First-principles data

RbCuO (space group I4/mmm) | r2SCAN+U+rVV10 | magnetization M 0.00 μB/atom
WRu7 (space group P-6m2) | r2SCAN | enthalpy of formation -0.04 eV atom⁻¹